DFT results

yttrium oxyorthogermanate(20-1) surface in C2/c by DFT-r2SCAN => γ_surf 1.03 J m-2
Mg-Pt-Ga compound Mg2Pt3Ga in R-3m by DFT-r2SCAN => shear modulus of elasticity 68 GPa, Young's modulus of elasticity 178 GPa
Dy-Co-Sn compound DyCoSn2 in P4/nmm by r²SCAN+rVV10 => K0 84 GPa
bismuth nickel oxide (BiNi2O4) in Fd-3m by DFT-r2SCAN => theoretical bandgap energy 0.00 eV
cobalt indium oxide (Co3In2O8) in C2/m, double counting: following, kelvin: 600 by r²SCAN+DMFT at 600 K, paramagnetic => Eg (DMFT, paramagnetic) 0.0 eV, max. long-lived local moment mz (DMFT, PM phase) 0.41 μ_B, max. local √⟨m_z²⟩ (DMFT) 1.23 μ_B
lanthanum scandium selenide (LaSc3Se6) in P2_1/m, (10-2) facet by r²SCAN+rVV10 => γ_surf 0.75 J m-2
yttrium manganese iron oxide (Y2MnFeO6) in P2_1/c, (111) facet by DFT-r2SCAN => γ_surf 1.20 J m-2
Ta3Si2N in P4_132 by DFT-r2SCAN => cell volume per atom 13.6 Å3/atom
Li7VAs4 in C2/c by DFT-HSE06 => theoretical minimum direct band gap 1.82 eV, theoretical SOC-corrected band gap 1.67 eV
Fe15Pt40In in P1 by DFT-r2SCAN => shear modulus of elasticity 66 GPa, Young's modulus of elasticity 181 GPa
bismuth scandium telluride (BiSc4Te3) in I4/mmm by DFT-PBEsol => Wulff-averaged surface energy 0.45 J m-2, area fraction of the dominant facet family in the Wulff shape 64 %, Wulff shape flatness 1.15, elongation of the Wulff polyhedron 1, sphericity of the Wulff shape 0.80, formation energy of a 5 nm nanoparticle -0.959 eV atom⁻¹
zinc-blende beryllium polonide by DFT-HSE06 => theoretical minimum direct band gap 2.46 eV, theoretical SOC-corrected band gap 1.40 eV
BaCdGeTe4 in Ama2, (320) surface by r²SCAN+rVV10 (remark: may be polar) => γ_surf 0.46 J m-2
spinel CdRh2O4 by r²SCAN+rVV10 => K0 195 GPa
barium palladium germanide (BaPd2Ge) in Pmmn, (100) facet by learned potential, on a structure that it relaxed and DFT didn't => E_ads of CO (MLIP energy and geometry, no DFT relaxation) -1.23 eV
cadmium manganese tin oxide (CdMnSnO4) in Imma by HSE06 (on a learned potential's structures, which DFT didn't relax again where its forces were small, with any size correction from that potential's own relaxations, and in HSE06's lattice) => HSE06 migration barrier of interstitial Cu along the lowest-energy path 0.667 eV
rubidium tellurite in C2/m by DFT-HSE06 => theoretical minimum direct band gap 4.93 eV, theoretical SOC-corrected band gap 4.78 eV
RbAgCO3 in Ibca by DFT-HSE06 => theoretical minimum direct band gap 3.88 eV, theoretical SOC-corrected band gap 3.87 eV
Mn-Au compound MnAu4 in I4/m, (231) facet by DFT-r2SCAN => γ_surf 1.11 J m-2
copper magnesium tin telluride (Cu2MgSnTe4) in I-42m, carriers: electrons by DFT-HSE06 => smallest vertical energy difference, up to 5 eV, between the electron band and the next band near the conduction band edge in HSE06 1.23 eV
ordered InSb0.5As0.5 in P-4m2 by r²SCAN+rVV10 => crystallographic density Dx 5.65 g cm⁻³, ΔE vs. competing phases 23 meV atom⁻¹, energy of cohesion 3.05 eV atom⁻¹
zirconium oxide (Zr3O) in R-3c, (11-23) facet by DFT-r2SCAN => γ_surf 1.82 J m-2
spinel LiTi2O4(310) surface in Fd-3m by DFT-r2SCAN => workfunction 3.34 eV
zirconium germanide (Zr3Ge2) in P4/mbm, (201) facet by DFT-r2SCAN => γ_surf 1.84 J m-2